{"compound": "hafnium indium carbide MAX phase", "method": "r²SCAN", "K0 [GPa]": 139}
{"compound": "AsSF", "space_group": "P2_12_12_1", "method": "r²SCAN+rVV10", "K0 [GPa]": 17}
{"compound": "Ti6NiSr18Ge2O36", "space_group": "Fmmm", "method": "r²SCAN", "K0 [GPa]": 137}
{"compound": "Ir2GaGe", "space_group": "Pmn21", "method": "r²SCAN+rVV10", "K0 [GPa]": 186}